At the HSE06 level, tetragonal TaZnAl₂ (I4/mmm, No. 139) shows a Debye temperature derived from elastic moduli of 459.4 K.
At the HSE06 level, tetragonal LiMgBN₂ (I4̄m2, No. 119) shows a Debye temperature derived from elastic moduli of 560.2 K.
At the PBEsol level, orthorhombic AgSbO (Pnma, No. 62) shows a Debye temperature derived from elastic moduli of 118.0 K.
According to r2SCAN, WRu6Al5 (Cmmm) has a Debye temperature derived from elastic moduli of 513.5 K.
At the PBEsol level, LaGaO3 (Imma) shows a Debye temperature derived from elastic moduli of 461.1 K.
According to PBEsol, orthorhombic IrPtSi₂ (Pmc2₁, No. 26) has a Debye temperature derived from elastic moduli of 387.5 K.
According to r2SCAN, SbIr7 (Fm-3m) has a Debye temperature derived from elastic moduli of 396.2 K.
At the SevenNet-0 (machine-learned potential) level, trigonal BaY₂Se₃ (P3̄m1, No. 164) (P3̄m1 ordering) shows a Debye temperature derived from elastic moduli of 208.7 K.
According to PET-OMAD-S (machine-learned potential), orthorhombic B₄AlP₃As₂ (Imm2, No. 44) has a Debye temperature derived from elastic moduli of 663.2 K.
At the HISS level, orthorhombic NbCoNi (Cmcm, No. 63) shows a Debye temperature derived from elastic moduli of 465.3 K.
According to EAM (force field), tetragonal TaPt₂Ni (I4/mmm, No. 139) (remark: doubtful: it relaxed to a cell whose proportions differ from the given one's by over 8%) has a Debye temperature derived from elastic moduli of 229.6 K.
According to PET-OMAD-S (machine-learned potential), monoclinic In₄NP₂As (Pm, No. 6) has a Debye temperature derived from elastic moduli of 267.6 K.
According to r2SCAN, ZrIrSi (Pnma) (on the lattice of NbIrSi) has a Debye temperature derived from elastic moduli of 482.8 K.
At the HSE06 level, monoclinic Cu₈AgAu (P2/m, No. 10) shows a Debye temperature derived from elastic moduli of 268.6 K.
At the r2SCAN level, rhombohedral MgCd₂Sn₂S₅ (R3̄m, No. 166) shows a Debye temperature derived from elastic moduli of 304.1 K.
At the r2SCAN level, orthorhombic V₃C (Pnma, No. 62) shows a Debye temperature derived from elastic moduli of 532.2 K.